First-principles data

formula, space group, system, functional, remark, band-gap energy at the highest point of the r2SCAN stress–strain curve [eV]
germanium, Fd3̄m, "in tension along [100], other stresses relaxed", HSE06 on r²SCAN geometries, on a coarse k-mesh that may miss the band edges, 0.00